First-principles data

[Stillinger-Weber (force field)] HgCd3S2Se2 [Pmm2, orthorhombic]: bulk modulus = 58 GPa
[PET-OMAD-S (machine-learned potential)] Cu2STe [P3m1]: bulk modulus = 75 GPa